| Crystal | Symmetry | System | Theory | Hole effective mass (harmonic mean over directions) [m₀] |
|---|---|---|---|---|
| C₂As₂O₆S₂ | #15 | at 6 GPa | mBEEF | 0.884 |